[PBE+D3(BJ)] NbSSe [P3m1], +1.6% equibiaxial strain in (0001) (remark: doubtful): density of states within about 0.4 eV of the Fermi level = 0.713 states/eV per atom
[LDA] AlBN2 [P-4m2], -1.2% biaxial strain in the (001) plane (remark: doubtful): hole mass (harmonic mean over directions) = 0.734 m_e
[HSE06@PBE] InGa5Te5Se, two-dimensional crystal, biaxially strained in plane by +1.5%: computed band gap = 1.79 eV
[LAK] YLuH6O6 [P-6]: mean electron mass = 0.57 m_e
[PBEsol] ordered Hf0.5Zr0.5N [P-6m2], +1.5% equibiaxial strain in (0001): density of states within about 0.4 eV of the Fermi level = 0.249 states/eV per atom
[MACE-MPA-0 (machine-learned potential)] OsCoNiSi6 [P3m1]: elastic constant C44 = 39.32 GPa
[LDA] Ag3Au3Sn2 [Pm]: volume = 18.0 Å³/atom
[PBE] HfSiC2 [R3m]: elastic constant C44 = -2.33 GPa
[LDA] MoTiC2 [R-3m]: computed band gap = 0.00 eV
[PBEsol] ScSbTe3, two-dimensional crystal: mean distance to the nearest neighbour = 2.897 Å, height between the outermost atoms = 7.186 Å, lattice constant a = 4.130 Å, lattice constant b = 7.221 Å, mean distance from the Sc site to its 6 nearest neighbours = 2.929 Å
[PBE] Ti4CN3 [Cmmm], -0.8% biaxial strain in the (010) plane: density of states within about 0.2 eV of the Fermi level = 0.351 states/eV per atom
[PBE] Zn3SSe2 [P3m1]: energy of formation = -0.52 eV/atom